Q: What does r2SCAN give for TaIr3Si2 [P4/mmm]?
A: The elastic stiffness coefficient c33 is 445.8 GPa, the elastic stiffness coefficient c44 is 114.1 GPa, the Voigt-Reuss-Hill Poisson ratio ν_VRH is 0.315, the vL (polycrystal) is 5.299 km s⁻¹, the polycrystalline shear wave velocity is 2.753 km s⁻¹ and the θD from elastic constants is 381.6 K.

Task: estimate the PBEsol result for SbSiTi [P4/nmm, tetragonal].
Answer: elastic stiffness coefficient c33 230.4 GPa, elastic stiffness coefficient c44 109.9 GPa, Voigt-Reuss-Hill Poisson ratio ν_VRH 0.178, vL (polycrystal) 6.365 km s⁻¹, polycrystalline shear wave velocity 3.983 km s⁻¹ and θD from elastic constants 503.1 K

Q: What does rVV10 give for GeHgTe [P3m1, trigonal]?
A: The elastic stiffness coefficient c33 is 22.86 GPa, the elastic stiffness coefficient c44 is 12.44 GPa and the Voigt-Reuss-Hill Poisson ratio ν_VRH is 0.304.

Q: What does PBEsol give for C7Hf2Ta3V2 [R3m, rhombohedral]?
A: The elastic stiffness coefficient c33 is 526.2 GPa, the elastic stiffness coefficient c44 is 236.4 GPa and the Voigt-Reuss-Hill Poisson ratio ν_VRH is 0.222.

Task: estimate the PBEsol result for AlTa5W4 [P4/mmm, tetragonal].
Answer: elastic stiffness coefficient c33 365.7 GPa, elastic stiffness coefficient c44 81.64 GPa, Voigt-Reuss-Hill Poisson ratio ν_VRH 0.335, vL (polycrystal) 4.599 km s⁻¹, polycrystalline shear wave velocity 2.289 km s⁻¹ and θD from elastic constants 300.3 K

Task: estimate the HISS result for Ge3NZr5 [P6_3/mcm, hexagonal].
Answer: elastic stiffness coefficient c33 309.1 GPa, elastic stiffness coefficient c44 101.7 GPa and Voigt-Reuss-Hill Poisson ratio ν_VRH 0.218

Task: estimate the r2SCAN result for Ag2RhZn3 [P4/mmm, tetragonal].
Answer: elastic stiffness coefficient c33 133.5 GPa, elastic stiffness coefficient c44 66.84 GPa, Voigt-Reuss-Hill Poisson ratio ν_VRH 0.333, vL (polycrystal) 4.340 km s⁻¹, polycrystalline shear wave velocity 2.174 km s⁻¹ and θD from elastic constants 295.6 K

Q: What does HSE06 give for AgPt6Zr [P4/mmm, tetragonal]?
A: The elastic stiffness coefficient c33 is 295.7 GPa, the elastic stiffness coefficient c44 is 89.01 GPa and the Voigt-Reuss-Hill Poisson ratio ν_VRH is 0.350.